According to r2SCAN0, Rb2ZnS2 in Ibam has a calculated smallest direct gap of 4.636 eV.

According to MGGAC, GaBN2 in P3m1 has a calculated smallest direct gap of 4.079 eV.

At the HSE06 level, Cd2TeSO8 in P-4m2 (at 0.5 GPa) (remark: doubtful: the cell may not be fully relaxed) shows a calculated smallest direct gap of 3.971 eV.

According to evGW0@r2SCAN, chlorine (Cl) in Cmce (under 6 GPa) has a calculated smallest direct gap of 5.561 eV.

At the HSE06 level, YNaSn2S4 in P2/m (on the lattice of YAgSn2S4) shows a calculated smallest direct gap of 1.256 eV.

At the HSE06 level, Sn3GeO8 in Immm (-2.4% biaxial strain in the (001) plane) shows a calculated smallest direct gap of 3.545 eV, a median energy of the optical transitions of 12.22 eV and a mean in-plane stress, positive in tension of -16.52 GPa.

According to HSE06, 2H-CuAlO2 in P63/mmc has a calculated smallest direct gap of 3.980 eV.

Measurements on LaAlO3 (R-3c) find a band gap of 5.6 eV (perovskite). At the r2SCAN level, rhombohedral perovskite LAO shows a calculated smallest direct gap of 4.460 eV.